Computed values

Task: estimate the RPBE//rev-vdW-DF2 result for *AlH(CH3)F → *AlH(CH3) + *F on the Al/Ir-terminated IrAl(110) facet (remark: this method puts whole depositions too far uphill; a bond is so stretched that an adsorbate may be little more than its pieces).
Answer: energy of reaction with all species adsorbed separately 0.85 eV

Task: estimate the r2SCAN+rVV10 result for a surface Ir atom (bonded to 9 Ir, and to Cl of the adsorbate; level with the adsorbate-free surface's top heavy atom; one of 3 alike) beside reacted SiCl2 (split into ClSi (on Ir) and Cl (on Ir)) on bare Ir(111) slab (areal coverage of 0.98 per square nanometer) (remark: other products may be lower).
Answer: shortest Ir–Ir bond length 2.63 Å, max. Ir-Ir bond distance 2.80 Å and iridium–chlorine bond distance to the adsorbate 2.50 Å

Q: What does r2SCAN+rVV10//rev-vdW-DF2 give for the reaction NH3* + O* → NH2* + OH* on Ru(10-11) (remark: the same calculation in rev-vdW-DF2 missed its lab check)?
A: The ΔE‡ from the separately adsorbed reactants is 0.97 eV.

Task: estimate the DFT-PBEsol result for LaScO3 in its perovskite form (Pnma phase, (110) film biaxially strained by +2%) (remark: not checked against measurements).
Answer: lowest Γ-point optical phonon frequency (20-atom cell, no LO-TO splitting) 90 cm-1 and ω_max(Γ) (optical modes, 20-atom cell, no LO-TO splitting) 644 cm-1

Task: estimate the HSE06-D3//r2SCAN+rVV10 result for tBuSH adsorbed on α-cristobalite SiO2(101) with 4.9 single silanols per nm² (intact molecule, surface coverage 0.61 nm^-2) (remark: the same calculation in r2SCAN+rVV10 missed its lab check).
Answer: binding energy to the surface (negative if bound) -0.69 eV

Q: What does r2SCAN on r2SCAN+rVV10 geometries give for a C atom (bonded to 3 H and In; one of 2 alike) of intact adsorbed InMe3 on hydroxylated monoclinic HfO2(-111), with 2.3 terminal OH and 2.3 bridging OH per nm² (coverage 0.76 per nm²)?
A: The ground-state q_Bader(C) is -0.38 e, the final-state Bader charge of C, including the core-hole charge is -1.19 e, the core-hole-induced increase in the adsorbate's Bader electron count (overestimates CT) is 0.15 and the range of initial-state C 1s core-level shifts among like atoms (max − min) is 0.16 eV.

Task: estimate the ωB97M-V//ωB97X-D3(BJ) result for gaseous AlOBr (name: bromooxoaluminium).
Answer: E(cation//cation) − E(cation//neutral) -0.27 eV and change in anion energy upon geometry optimization from the neutral structure -0.67 eV

Task: estimate the ωB97M-V//PBE0-D3(BJ) result for the gas-phase reaction Y(C5Me5)3 → Y(C5Me5)2 + C5Me5 (remark: not checked against measurements).
Answer: reaction enthalpy for bond cleavage at 298 K 241.9 kJ/mol, reaction Gibbs free energy at 298 K and 1 bar 159 kJ/mol, reaction Gibbs free energy at 500 K and 1 bar 103 kJ/mol and reaction Gibbs free energy at 700 K and 1 bar 49 kJ/mol

Task: estimate the rev-vdW-DF2//r2SCAN+rVV10 result for the etch step (*Si)3Si• + BCl3(g) → (*Si)3SiCl + BCl2(g) (the dangling bond taking Cl from BCl3) on Si(111) whose top-layer Si atoms each carry one F (cell area 1.15 nm²) (remark: not checked against measurements).
Answer: energy of adsorption before the reaction step (negative if bound) -0.28 eV, energy change of reaction, separated reactants to products after desorption 0.92 eV, energy change from the separated reactants to the products as adsorbed, desorption not included 0.72 eV and E_des of the gaseous product 0.20 eV

Q: What does ωB97X-D3(BJ) give for the gas-phase reaction HfCpCl3 + cyclo[OSiH2OSiH2OSiH2] → Hf(OSiH2OSiH2OSiH2(cyclo[CHCHCHCHCH]))Cl3 (second reactant: a molecular model of a siloxane ring of three Si; surface modeled: silica) (remark: the new group bends back onto the metal, which a surface may not allow)?
A: The Hirshfeld charge at the Hf center of the product is 0.68 e and the Hirshfeld atomic charge of the silicon at the reaction centre in the product is 0.39 e.

Q: What does B2GP-PLYP-D3(BJ)//ωB97X-D3(BJ) give for the gas-phase dissociative electron attachment e⁻ + NiF(dmamp) → NiF⁻ + dmamp (dmamp: 1-dimethylamino-2-methyl-2-propoxo) (remark: not checked against measurements; a ground state's spin is unsure)?
A: The reaction threshold energy from thermochemistry at 0 K is 3.45 eV.

Task: estimate the rev-vdW-DF2 result for AlCl adlayer on the Al/Sc-terminated Al3Sc(111) surface (A = 1.16 nm²) (remark: not checked against measurements).
Answer: average adsorption energy per adsorbate at a coverage of 0.9 nm⁻² (negative if bound) -2.00 eV and average adsorption energy per adsorbate at a coverage of 10.3 nm⁻² (negative if bound) -1.98 eV

Task: estimate the RPBE//r2SCAN+rVV10 result for gaseous AlCl3 (remark: only r2SCAN+rVV10 has a lab check's verdict).
Answer: ΔE for 2 monomers → dimer, per dimer -0.91 eV

Q: What does r2SCAN+rVV10//rev-vdW-DF2 give for CH2CNC* → CH2C* + CN* on Ni(111) (remark: the same calculation in rev-vdW-DF2 missed its lab check)?
A: The intrinsic activation energy of the surface step, from the adsorbed reactant is 0.41 eV.

Q: What does DFT-PBEsol give for amorphous Ru20Al80 (a-Ru20Al80) (prepared by the melt-quenching technique) (remark: a learned potential made the glass)?
A: The electronic DOS N(ε_F) per atom is 0.32 states/(eV atom).

Task: estimate the HSE06 at r2SCAN's lattice result for interstitial O in wurtzite GaN [P63mc] (charge 0, Cs symmetry, local vibrational mode: the highest of 3, mainly a stretch of N-O).
Answer: ν_harm 1100 cm-1

Q: What does HSE06-D3//r2SCAN+rVV10 give for adsorption of Pd(acac)2 on hydroxylated α-Al2O3(0001) carrying 15.3 bridging OH per nm² (intact molecule, surface coverage 0.73 nm^-2) (remark: not checked against measurements)?
A: The binding energy to the surface (negative if bound) is -1.79 eV.

Task: estimate the HSE06-D3(BJ)//r2SCAN+rVV10 result for the reaction SiH2Cl2(g) → SiHCl2* + H* (dissociative adsorption) at the two atoms of one dimer (bare Ge and bare Ge) on adsorbate-free Ge-terminated Si(001) surface with 2×1 periodicity (surface supercell of 2.36 nm²) (remark: r2SCAN+rVV10 missed its lab check on barriers).
Answer: E_a from the adsorbed state 0.64 eV, transition-state energy relative to the separated reactants 0.02 eV, reverse barrier 2.00 eV and max(E_j − E_i) over all states i and later states j of the reaction path 0.64 eV

Q: What does DFT-r2SCAN give for Mn-substituted m-phase Hf0.5Zr0.5O2 (P21/c) with a Mn cation fraction of 3.12% and a compensating O-vacancy fraction of 1.56% (zero external stress, random alloy modelled by one Zr16Hf15MnO63 SQS) (remark: not checked against measurements)?
A: The shortest lattice parameter of the pseudocubic cell is 5.139 Å, the median of the three pseudocubic lattice parameters is 5.198 Å and the max(a_pc, b_pc, c_pc) is 5.315 Å.

Task: estimate the one-shot HSE06 on r2SCAN+rVV10 orbitals and geometries result for an unsupported ultrathin film of rutile-phase SnO2 (P42/mnm) consisting of 4 cation planes parallel to (110) ((2×1) cell, 1 NH3(ads)/43 Å² on each side) (remark: not checked against measurements; sensitive to the arrangement of H; the k-mesh can miss a band edge).
Answer: average ionization potential of the two surfaces 6.86 eV

Q: What does HSE06 on r2SCAN geometries give for an O atom (neighbours Ga at 1.87 Å (which has 4 O), Zn at 1.93 Å (4 O), Zn at 1.95 Å (4 O), In at 2.41 Å (5 O); 2.82 Å from the defect) at an O vacancy (charge +1; the missing O was bonded to 2 In, 1 Ga and 1 Zn; nearest metals In at 1.9 Å, Zn at 2.2 Å, In at 2.4 Å, Ga at 2.6 Å and Ga at 3.7 Å) in amorphous In-Ga-Zn-O (In:Ga:Zn = 2:3:1) (remark: not checked against measurements; a learned potential made the glass; it may ionize in a larger cell; this form is never the stable one in HSE06)?
A: The ¹⁷O isotropic hyperfine coupling constant is -121 MHz, the principal ¹⁷O hyperfine coupling constant of smallest magnitude is -110 MHz, the intermediate-magnitude ¹⁷O A-tensor principal component is -111 MHz and the largest-magnitude principal value of the ¹⁷O hyperfine tensor is -143 MHz.

Task: estimate the harmonic transition-state theory on optB88-vdW//rev-vdW-DF2 result for the elementary step AlH(N(CH3)3)* → AlH* + N(CH3)3* over the Al/Co-terminated CoAl(110) slab (remark: the same calculation in rev-vdW-DF2 missed its lab check on barriers; further bonds break past the saddle).
Answer: 200 °C forward rate constant, log10(k/s⁻¹) 2.7, 300 °C forward rate constant, log10(k/s⁻¹) 4.8, 400 °C forward rate constant, log10(k/s⁻¹) 6.3 and log10 of the reverse rate constant in s⁻¹ at 300 °C, per site at unit coverages 8.3

Task: estimate the a collision-limit estimate on ωB97M-V//PBE0-D3(BJ) with Lindemann falloff result for the gas-phase reaction AlCl2F → AlCl2 + F (remark: not checked against measurements).
Answer: log10 of the upper limit to the rate constant in s⁻¹ at 300 °C in 100 Pa of N2 -43.9

Q: What does r2SCAN-D4//ωB97X-D3(BJ) give for the reaction TiCl(NH3)(g) + e⁻ → TiCl⁻(g) + NH3(g) (remark: not checked against measurements; a ground state's spin is unsure)?
A: The reaction threshold energy from thermochemistry at 0 K is 0.25 eV.

Q: What does DFT-HSE06 give for near-interface trivalent germanium (two Ge back bonds, one O back bond), Al2O3 on Ge(001) (distance from interface 1 0.8 Å, within Ge, upper (001) face adjoining Al2O3) (remark: one site in one model; this method missed its lab check)?
A: The a_iso (73Ge, atom with the most spin, q = 0) is -124.1 MHz.

Task: estimate the HISS result for a regular Al-O bond near the interface of Al2O3 on As-terminated In0.5Ga0.5As(001) (1.0 Å into the amorphous Al2O3 from interface 1, the upper As-terminated (001) face of In0.5Ga0.5As against Al2O3, total charge 0, reaction: Al-O + H2 → Al-H + H-O) (remark: one path at one site in one model; the bonds that change differ from those named; not checked against measurements).
Answer: energy of the reaction-path starting point relative to the neutral site and H2 at infinite separation 0.12 eV, transition-state energy relative to the isolated neutral site and gas-phase H2 2.26 eV and ΔE_FS vs. neutral site + H2(g) 2.06 eV

Task: estimate the ωB97M-V/SMD//B3LYP-D4 with no outer waters result for CH4N5⁺ dissolved in water (singlet, protonated at ring N ×2; ligand, in any protonation state: 5-aminotetrazolate).
Answer: intrinsic atomic orbital (IAO) charge of the most negative donor atom -0.23 e and IAO partial charge of the most positively charged hydrogen atom 0.407 e

Task: estimate the optB88-vdW//rev-vdW-DF2 result for the reaction HF* → F* + H* on W(110) (remark: not checked against measurements).
Answer: energy of reaction with all species adsorbed separately -1.64 eV

Q: What does B3LYP-D4/C-PCM with no outer waters give for aqueous-phase [Al(H3SiO4)(OH)(H2O)4]+ (octahedral, singlet, ligand bound by 1 O, protonated at O ×3; ligand, in any protonation state: silicate)?
A: The O–H distance for the bond involving the most positive hydrogen atom is 0.971 Å, the zero-point energy is 427.2 kJ/mol and the number of atoms directly bonded to the aluminum atom is 6.

Q: What does r2SCAN-D4//ωB97X-D3(BJ) give for dissociative ionization of gaseous OsOF2 into OsOF + F⁺ + 2 e⁻ by electron impact (remark: not checked against measurements)?
A: The reaction threshold energy from thermochemistry at 0 K is 22.70 eV.

Task: estimate the rev-vdW-DF2 result for one Sb-for-Si substitution 1.5 Å deep in CoSi2(111) with Si termination (remark: metastable, as the impurity lies lower away from the site).
Answer: height of the antimony atom over the uppermost atoms of the pristine surface -1.40 Å, Sb displacement from the ideal lattice site 0.06 Å, closest antimony–cobalt contact distance 2.41 Å, closest antimony–silicon contact distance 2.75 Å, net charge on antimony (Bader partitioning) 0.34 e and largest atomic displacement in the host lattice 0.20 Å

Task: estimate the LC-ωPBE-D3(BJ)/SMD//B3LYP-D4 with no outer waters result for the aqueous equilibrium [Fe(H2O)6]³⁺ + CHO2⁻ ⇌ [Fe(CH2O2)(OH)(H2O)4]²⁺ + H2O (ligand, in any protonation state: formate) (remark: the same calculation in ωB97M-V/SMD missed its lab check; the method's mean absolute error on like measurements is 8.8 log units).
Answer: lg K for complex formation at 25 °C 12.6